Calculated properties

HfIrFeB2 [I-4m2] / RPA@PBEsol (remark: doubtful: it includes the strain energy of another functional's geometry) / formation energy -0.58 eV per atom
Cs2LiLaI6 [Fm-3m] / PET-OMAD-S (machine-learned potential) / formation energy -1.52 eV per atom